Computed values

* BiCuS$_2$ in Pnma: r2SCAN+rVV10 enthalpy of formation -0.4 eV/atom; vs measured: formation enthalpy -138.2 kJ/mol (298 K, EMF)
* SiO2 in P6222: r²SCAN enthalpy of formation -3.0 eV/atom; vs measured: SiO2 (α-tridymite): formation enthalpy -909.06 kJ/mol (298 K)
* B6DyFe2 in Immm, #71: r²SCAN enthalpy of formation -0.5 eV/atom
* Ta$_3$SbS$_6$ in P6$_3$22: r²SCAN enthalpy of formation -1.0 eV/atom